[r2SCAN] Zr2BiAs (P6_3/mmc), In incorporated on the Bi sublattice (In_Bi), 1/8 substitution: near-Fermi-level density of states (DOS, window half-width ≈ 0.4 eV) = 0.454 states/eV per atom
[LDA] PbSnTe2(11-20) slab (R-3m), slab thickness = 4.5 Å: ionization potential = 4.9 eV
[MACE-MPA-0 (machine-learned potential)] RhCu6Ag2 (Imm2): enthalpy of formation = 0.1 eV/atom
[r2SCAN+D3(BJ)-ATM+SOC] Mg3WN3 (Cmcm): average volume per atom = 11 Å³/atom